r²SCAN-D4//ωB97X-D3(BJ) run on exchange reaction NiCl₂(g) + Al(C₂H₅)₃(g) → Ni(C₂H₅)Cl(g) + Al(C₂H₅)₂Cl(g) (remark: not checked against measurements) finished: Δ_rH(298 K) = -52.5 kJ mol⁻¹
ωB97M(2)//PBE0-D3(BJ) run on gas-phase reaction Ta(NtBu)(NMe2)3 + NH3 → Ta(NtBu)(NH2)(NMe2)2 + HNMe2 (remark: not checked against measurements) finished: ΔH_rxn at 298 K = 12.9 kJ mol⁻¹
PW6B95-D3(BJ)//ωB97X-D3(BJ) run on gas-phase oxidative addition RhCp + SiHCl3 → RhH(SiCl3)Cp (remark: the same calculation in ωB97M-V missed its lab check on transition metals' reaction enthalpies; an atom bridges the metal and another atom in the product) finished: Δ_rH(298 K) = -209.5 kJ mol⁻¹
ωB97M(2)//PBE0-D3(BJ) run on gas-phase reaction Zn(C2H5)2 → Zn(CH3CH) + C2H6 (remark: not checked against measurements) finished: Δ_rH(298 K) = 259.2 kJ mol⁻¹
PBE0-D3(BJ)//ωB97X-D3(BJ) run on exchange reaction ZrH₃Cl(g) + AlH₃(g) → ZrH₄(g) + AlH₂Cl(g) (remark: not checked against measurements) finished: Δ_rH(298 K) = 61.8 kJ mol⁻¹
ωB97M-V//ωB97X-D3(BJ) run on gas-phase reaction CpRh(C2H4)2 + PH₃ → Rh(C₂H₄)₂(PH₂) + C5H6 (remark: this method missed its lab check on transition metals' reaction enthalpies) finished: Δ_rH(298 K) = 119.8 kJ mol⁻¹, ΔG_rxn (100 °C, 1 bar) = 110.1 kJ mol⁻¹, ΔG_rxn (200 °C, 1 bar) = 107.0 kJ mol⁻¹, ΔG_rxn (300 °C, 1 bar) = 103.7 kJ mol⁻¹, ΔG_rxn (400 °C, 1 bar) = 100.4 kJ mol⁻¹
PBE0-D3(BJ)//ωB97X-D3(BJ) run on the gas-phase oxidative addition CoH(PF3)3 + Si2H6 → CoH(SiH3)2(PF3)3 (remark: the same calculation in ωB97M-V missed its lab check on transition metals' reaction enthalpies) finished: Δ_rH(298 K) = -150.3 kJ mol⁻¹
PW6B95-D3(BJ)//ωB97X-D3(BJ) run on protonolysis reaction InF₃ + (CH₃)₃CNH₂ → In((CH₃)₃CNH)F₂ + HF in the gas phase finished: Δ_rH(298 K) = 15.6 kJ mol⁻¹